Ba3NF3 (P21/m), point defect As_N, 1 out of 4; MACE-MPA-0 (machine-learned potential); substitution energy E_sub -0.5 eV
MgInCl3 (Pm-3m), neutral Cl-on-In antisite, 40-atom cell; HSE06 hybrid DFT (remark: doubtful: the cell's symmetry or starting geometry may have kept it from a lower structure); computed width of the largest electronic gap close to E_F 3.334 eV; computed gap between the highest occupied and lowest unoccupied levels 0.000 eV; total magnetization of the cell 1.999 μB; maximum local spin moment 0.676 μB
Li2AgAsS4 (I-42m), (100) surface, t_film = 11.1 Å; r2SCAN meta-GGA; electron affinity χ 4.6 eV
V8Ir (I4/mmm); r2SCAN meta-GGA; ΔH_f -0.3 eV/atom
Rb3Te2Se (P3); revTPSS (remark: doubtful: it includes the strain energy of another functional's geometry); ΔH_mix relative to RbSe (P-62m) and RbTe (P-62m) 6.034 meV per atom
SrAg2Zn (R3m), neutral point defect Ag_i, 32-atom supercell, elemental reference states; PET-OMAD-S (machine-learned potential); ΔE_f 0.0 eV
VW2Si6 (I4/mmm), (110) surface, t_film = 6.7 Å; optB88-vdW; electron work function 4.5 eV
Ca2Cu4Zn3Al (P-4m2), neutral point defect V_Ca, 30-atom supercell, elemental reference states; r2SCAN+D3(BJ); ΔE_f 3.4 eV